Calculated properties

Compound  Symmetry  Case  Functional  Remark  Result
PtPdTe₃S  -  Pt-site Ni in a sheet, substituted fraction x = 1/4  r2SCAN+rVV10  -  density of states N(E) averaged over approximately EF ± 0.4 eV 0.411 states/eV per atom
BaLa₄  I4/mmm  -  r²SCAN  -  density of states N(E) averaged over approximately EF ± 0.4 eV 1.520 states/eV per atom
PtPd₉Sn₂  P4/mmm  -  GGA-PBEsol  -  density of states N(E) averaged over approximately EF ± 0.4 eV 0.921 states/eV per atom
Ti2WCo3AlGe2  Pm  -  HSE  -  density of states N(E) averaged over approximately EF ± 0.4 eV 0.339 states/eV per atom; degree of spin polarisation around EF 4.77 %; max. atomic spin moment ms 1.695 μ_B
Ti₃PtC₂  P6₃/mmc  neutral interstitial C, 48-atom supercell  HISS  -  density of states N(E) averaged over approximately EF ± 0.4 eV 0.338 states/eV per atom
V6RhSi  Pm-3  -  GGA-PBEsol  -  density of states N(E) averaged over approximately EF ± 0.4 eV 1.132 states/eV per atom
Ti₂VB₂  P4/mbm  neutral Ti antisite on the vanadium site, 30-atom supercell  OFR2  -  density of states N(E) averaged over approximately EF ± 0.4 eV 0.888 states/eV per atom
Hf₂Rh₆C  Fm3̄m  neutral H interstitial defect, 36-atom supercell  mBEEF  -  density of states N(E) averaged over approximately EF ± 0.4 eV 0.489 states/eV per atom
PdPt3Se8  R-3  -  r²SCAN  -  density of states N(E) averaged over approximately EF ± 0.4 eV 0.608 states/eV per atom; isotropic Poisson ratio (VRH) 0.378; longitudinal sound velocity vl (polycrystalline) 4.035 km s⁻¹; polycrystalline transverse sound velocity 1.785 km s⁻¹; θD from elastic constants 221.7 K
Sc₂Ag₃  I4/mmm  -  r2SCAN+SOC  -  density of states N(E) averaged over approximately EF ± 0.4 eV 0.634 states/eV per atom
Ir₃Si  I4/mcm  Ir-site Ta (13-fold site), substituted fraction x = 1/24  r²SCAN  -  density of states N(E) averaged over approximately EF ± 0.4 eV 0.494 states/eV per atom
MoCu  P4/mmm  W substituting for Mo, 1 in 16  LDA  -  density of states N(E) averaged over approximately EF ± 0.4 eV 0.659 states/eV per atom
Ti₄N₃  I4/mmm  N-site C (site 2 of 2), 6.67% C substitution  HSEsol  -  density of states N(E) averaged over approximately EF ± 0.4 eV 0.398 states/eV per atom
Sn8Ge3Si5  Pm  In substituting for Sn (site 7 of 8), 1 in 16  HSE  -  density of states N(E) averaged over approximately EF ± 0.4 eV 0.091 states/eV per atom
CoPtNi₃Al₃  Pm  neutral Al vacancy (site 2 of 3), 24-atom supercell  OFR2  -  density of states N(E) averaged over approximately EF ± 0.4 eV 0.736 states/eV per atom
CaCu₂O₃  Pmmn  Cu-site Rh, 25% Rh substitution  HSE  doubtful: it relaxed to a cell whose proportions differ from the given one's by over 8%  density of states N(E) averaged over approximately EF ± 0.4 eV 0.255 states/eV per atom
Mg₂Y₃Sc  P4/mmm  neutral Y vacancy (next to 8 Mg and 6 Y), 54-atom supercell  HSE  -  density of states N(E) averaged over approximately EF ± 0.4 eV 0.998 states/eV per atom
Sc₆CuTeSe  P6̄  -  rMS-RPBEl  -  density of states N(E) averaged over approximately EF ± 0.4 eV 1.039 states/eV per atom
LaRuGe3  I4mm  neutral La vacancy, 25-atom cell  HSE  -  density of states N(E) averaged over approximately EF ± 0.4 eV 0.389 states/eV per atom
FeCo₇  Fm3̄m  -  GGA-PBEsol  -  density of states N(E) averaged over approximately EF ± 0.4 eV 1.132 states/eV per atom; degree of spin polarisation around EF -48.36 %; max. atomic spin moment ms 2.530 μ_B
Sr₃Mn₂FeO₉  P3m1  neutral Mn antisite on the Sr site (site 3 of 3), 45-atom supercell  TM  -  density of states N(E) averaged over approximately EF ± 0.4 eV 0.145 states/eV per atom; degree of spin polarisation around EF 70.29 %; net magnetic moment of the simulation cell (spin only) 17 μ_B; max. atomic spin moment ms 3.543 μ_B
Ta6MoC7  C2/m  neutral Ta vacancy (site 1 of 3), 42-atom cell  revTPSS  -  density of states N(E) averaged over approximately EF ± 0.4 eV 0.294 states/eV per atom
BaZn₅  Cmcm  -  MS-PBEl  -  density of states N(E) averaged over approximately EF ± 0.4 eV 0.384 states/eV per atom
MgPt₂Pd₈  P1̄  neutral Pd antisite on the Pt site, 33-atom supercell  r²SCAN  -  density of states N(E) averaged over approximately EF ± 0.4 eV 1.239 states/eV per atom